Calculated properties

Task: estimate the RPBE result for Bi in the Σ5 (001) twist grain boundary of BCC Mo (areal solute density 1/0.99 nm⁻²) (remark: the same calculation in r2SCAN missed its lab check).
Answer: segregation energy from a substitutional site in bulk Mo (negative if bound) (most stable site) -1.26 eV